- orthorhombic KB₂TaO₆ [Pmn2₁, #31]: r²SCAN lattice parameter a 7.430 Å, lattice constant b 3.910 Å, cell parameter along the c axis 9.284 Å
- Pt3NiAl5 [P3m1], Ga substituting for Al (site 4 of 5), 1 in 20: PBEsol lattice parameter a 4.141 Å, cell parameter along the c axis 10.07 Å, mean distance between the dopant and its 10 nearest neighbours 2.765 Å, ΔV/V (per-atom volumes) -0.004 %